Task: estimate the GGA-PBEsol result for Bi substituting for Sb in Au7AgIn2Sb2 (space group I4/mmm) (1 in 4).
Answer: density of states within about 0.4 eV of the Fermi energy 0.397 states/eV per atom